{"compound": "Pt2SiGe2", "space_group": "Cm", "method": "r2SCAN", "bulk modulus B [GPa]": 105}
{"compound": "TiPt2", "space_group": "Immm", "method": "HSE06", "bulk modulus B [GPa]": 238}
{"compound": "Na4AuCl3", "space_group": "Pm-3m", "method": "PET-MAD-S 1.6 (machine-learned potential)", "bulk modulus B [GPa]": 26}
{"compound": "CsKLi2Te2", "space_group": "P-3m1", "method": "PET-OMAD-S (machine-learned potential)", "bulk modulus B [GPa]": 17}
{"compound": "TaPd", "space_group": "P4/mmm", "method": "PBEsol", "bulk modulus B [GPa]": 230}
{"compound": "Co4HfZrGe4", "space_group": "Cmmm", "method": "PET-OMat-S (machine-learned potential)", "bulk modulus B [GPa]": 161}
{"compound": "MgAs2", "space_group": "I4_122", "method": "PET-OMAD-S (machine-learned potential)", "bulk modulus B [GPa]": 38}
{"compound": "MgZrGa2", "space_group": "P4/mmm", "method": "PBEsol", "bulk modulus B [GPa]": 94}
{"compound": "Cu4TiTe3S", "space_group": "Cm", "method": "PBEsol", "bulk modulus B [GPa]": 68}
{"compound": "Ta2HfB6", "space_group": "P6/mmm", "method": "SevenNet-0 (machine-learned potential)", "bulk modulus B [GPa]": 305}
{"compound": "NaAgC2", "space_group": "P4/mmm", "method": "PBEsol", "bulk modulus B [GPa]": 42}
{"compound": "HfCu3S4", "space_group": "P-43m", "method": "PBEsol", "bulk modulus B [GPa]": 37}
{"compound": "Sr2OsO6", "space_group": "P-3", "method": "SevenNet-l3i5+D3(BJ) (machine-learned potential)", "bulk modulus B [GPa]": 88}
{"compound": "Na2PtBr6", "space_group": "R-3", "method": "rVV10", "bulk modulus B [GPa]": 20}
{"compound": "VInBiF6", "space_group": "P3", "method": "PBEsol", "bulk modulus B [GPa]": 16}
{"compound": "InGa3AlSb5", "space_group": "R3m", "method": "PET-OMat-S (machine-learned potential)", "bulk modulus B [GPa]": 41}
{"compound": "CdHgZnSe3", "space_group": "Cm", "method": "PET-OMAD-S (machine-learned potential)", "bulk modulus B [GPa]": 53}
{"compound": "SrAg2Te2", "space_group": "P-3m1", "method": "HSE06", "remark": "doubtful: the cell is unstable against strain in DFT", "bulk modulus B [GPa]": 41}
{"compound": "CuAl3As2S2", "space_group": "P-4m2", "method": "MACE-MPA-0 (machine-learned potential)", "bulk modulus B [GPa]": 76}
{"compound": "MoCu2", "space_group": "I4/mmm", "method": "HSE06", "bulk modulus B [GPa]": 182}
{"compound": "WCu2In", "space_group": "P4/mmm", "method": "HSE06", "bulk modulus B [GPa]": 154}
{"compound": "AgPdGa", "space_group": "P-6m2", "method": "PET-OMat-S (machine-learned potential)", "bulk modulus B [GPa]": 110}
{"compound": "Na5LiTePo2", "space_group": "Imm2", "method": "PBEsol", "bulk modulus B [GPa]": 19}
{"compound": "NaLi3TiS4", "space_group": "P-43m", "method": "PBEsol", "bulk modulus B [GPa]": 24}
{"compound": "NbMo2", "space_group": "P4/nmm", "method": "PET-MAD-S 1.6 (machine-learned potential)", "bulk modulus B [GPa]": 155}
{"compound": "Y5Mg", "space_group": "P-6m2", "method": "PBEsol", "bulk modulus B [GPa]": 40}
{"compound": "KAuO2", "space_group": "C2/m", "method": "SevenNet-l3i5+D3(BJ) (machine-learned potential)", "bulk modulus B [GPa]": 50}
{"compound": "Sn3Ge3Se4Te2", "space_group": "Cm", "method": "r2SCAN", "bulk modulus B [GPa]": 30}
{"compound": "Ca2MgSi3", "space_group": "R-3m", "method": "HSE06", "bulk modulus B [GPa]": 59}
{"compound": "Ba3Al3Ge2SbO14", "space_group": "P321", "method": "PBEsol", "bulk modulus B [GPa]": 102}
{"compound": "Ta2SiGe", "space_group": "Cmmm", "method": "PET-OMat-S (machine-learned potential)", "bulk modulus B [GPa]": 160}
{"compound": "ZrNiSb", "space_group": "P6_3mc", "method": "PET-OMat-S (machine-learned potential)", "bulk modulus B [GPa]": 113}